Simulation summary

Na2AgPO4 [I-42m], (100) surface, 12.1 Å film / r2SCAN / mean NN distance 1.797 angstrom / extent of the slab's atomic coordinates along the surface normal 11.40 angstrom / smallest interatomic separation 1.525 angstrom
hexagonal SrPdAg4 [P-6m2, No. 187] / r2SCAN+D3(BJ)-ATM / electronic density of states near the Fermi level (within about 0.4 eV) 0.285 states/eV per atom
tetragonal Zn4S3Te [P-4m2, No. 115], cadmium on the zinc site (next to 4 S), substitution level 1/16 / r2SCAN / lattice parameter a 3.980 angstrom / c 11.10 angstrom / mean dopant-site bond length (CN = 4) 2.523 angstrom / volume change per atom 1.619 %
hexagonal Lu3Au5 [P-62m, No. 189] / PET-OMAD-S (machine-learned potential) / bulk modulus K 101 GPa
tetragonal ZrRh5In4(110) surface [P4/mmm, No. 123], d_slab = 9.2 Å / SOGGA / theoretical bandgap energy 0.00 eV
tetragonal CaPtZnAl2(100) surface [I4mm, No. 107], d_slab = 8.2 Å / r2SCAN / mean NN distance 2.597 angstrom / extent of the slab's atomic coordinates along the surface normal 6.304 angstrom / smallest interatomic separation 2.426 angstrom
orthorhombic Sc4BiSe3 [Fmmm, No. 69] / PBEsol / lattice parameter a 7.859 angstrom / b-axis lattice constant 7.870 angstrom / c 11.08 angstrom / calculated density 6.066 g/cm^3 / mean NN distance 2.715 angstrom / average nearest-neighbor distance around Bi (CN = 6) 2.826 angstrom
Co2AlSi2 [P-3m1], Au substituting for Al, 1 in 6 / BLYP (remark: doubtful: it includes the strain energy of another functional's geometry) / substitutional energy 2.32 eV
orthorhombic Tl2LiAgI2Cl2 [Pmm2, No. 25] / PBEsol / direction-averaged optical dielectric constant 5.210 / static refractive index n(0) averaged over directions 2.283
cubic Pu4As3P [Pm-3m, No. 221] / SevenNet-0 (machine-learned potential) / mean atomic volume 24.7 A^3/atom
tetragonal Cd2SPo(110) surface [I-42d, No. 122], d_slab = 8.9 Å / PBEsol / EA 4.20 eV
WMoSi2 [P4mm] / HSE06 / electronic density of states near the Fermi level (within about 0.2 eV) 0.256 states/eV per atom / average electron speed at the Fermi level 4.659 10⁵ m/s
Ce2GeBr2 [P-3m1] / r2SCAN+D3(BJ) (remark: doubtful: the cell isn't fully relaxed) / mean atomic volume 31.4 A^3/atom
K3CuC4N4 [R3c], neutral N vacancy (site 1 of 2), 24-atom cell / r2SCAN+rVV10 / theoretical largest gap near E_F 1.472 eV / theoretical HOMO-LUMO gap 1.472 eV
monoclinic In2GaTeSe2 [Cm, No. 8], atomically thin sheet, N = 2 layers / SG4 (remark: doubtful) / EA 4.01 eV
SrSbAsO6 [P312], neutral Cu interstitial, 27-atom cell, from the pure elements / optB86b-vdW (remark: doubtful: it includes the strain energy of another functional's geometry) / defect formation energy 2.82 eV